When a neutral Th vacancy in ThIrGa in P31m (27-atom cell, from the pure elements) is calculated with rVV10 (remark: doubtful: it includes the strain energy of another functional's geometry), the formation enthalpy is 3.55 eV.

We ran DFT (PBEsol) on a neutral molybdenum antisite on the tungsten site in TaWMoN₃ in P3m1 (24-atom cell, from the pure elements) and found that its formation enthalpy is -0.45 eV.

When a neutral carbon antisite on the nitrogen site in Nb₂CN in P3̄m1 (36-atom cell, from the pure elements) is calculated with PET-OMAD-S (machine-learned potential), the formation enthalpy is 1.66 eV.

We ran DFT (PBEsol) on a neutral lithium interstitial in LiO in P6̄2m (36-atom cell, Li-rich) and found that its formation enthalpy is 0.26 eV.

When a neutral Sb vacancy in GaSb in P3m1 (36-atom cell, Sb-rich) is calculated with DFT (PBEsol) (remark: doubtful), the formation enthalpy is 2.57 eV.

We ran rev-vdW-DF2 on a neutral vacancy on the tungsten sublattice (site 3 of 4) in W₂SeTe₃ in Pm (24-atom cell, from the pure elements) (remark: doubtful: it includes the strain energy of another functional's geometry) and found that its formation enthalpy is 1.68 eV.

We ran PET-OMat-S (machine-learned potential) on a neutral vacancy on the sulfur sublattice (next to 2 Sn) in SnSiS₄ in P4̄m2 (24-atom cell, from the pure elements) (remark: doubtful: it includes the strain energy of another functional's geometry) and found that its formation enthalpy is 0.49 eV.

We ran AM05 on a neutral Zr interstitial in HfZr2TiO8 in I-4 (24-atom cell, from the pure elements) (remark: doubtful: it includes the strain energy of another functional's geometry) and found that its formation enthalpy is 1.92 eV.

When a neutral In-on-Al antisite in Li2InAlS4 in I-4 (32-atom cell, from the pure elements) is calculated with DFT (PBEsol), the formation enthalpy is 1.44 eV.

When a neutral C-on-Si antisite in HfSiC2 in R3m (28-atom cell, from the pure elements) is calculated with DFT (PBEsol), the formation enthalpy is 5.07 eV.

We ran r2SCAN meta-GGA on a neutral germanium antisite on the silicon site (next to 5 Ge, 4 Mo and 1 W) in WMoGe₂Si₂ in P4mm (24-atom cell, from the pure elements) and found that its formation enthalpy is 0.54 eV.

When a neutral vacancy on the oxygen sublattice (site 2 of 4) in YScSi₂O₇ in C2 (33-atom cell, from the pure elements) is calculated with MACE-MPA-0+D3(BJ) (machine-learned potential), the formation enthalpy is 6.51 eV.

We ran DFT (PBE) on a neutral vacancy on the nitrogen sublattice (site 1 of 3) in Al₄N₃P in P3m1 (32-atom cell, from the pure elements) (remark: doubtful: it includes the strain energy of another functional's geometry) and found that its formation enthalpy is 4.14 eV.

We ran DFT-LDA on a neutral vacancy on the nitrogen sublattice in In₂AlNAs₂ in Imm2 (30-atom cell, from the pure elements) (remark: doubtful: it includes the strain energy of another functional's geometry) and found that its formation enthalpy is 0.71 eV.

When a neutral N-on-C antisite in ZrNb2CN2 in I4/mmm (30-atom cell, from the pure elements) is calculated with DFT (PBEsol), the formation enthalpy is -1.71 eV.

We ran RPBE on a neutral lutetium interstitial in LuIn₂GaO₆ in R3 (40-atom cell, from the pure elements) (remark: doubtful: it includes the strain energy of another functional's geometry) and found that its formation enthalpy is 2.02 eV.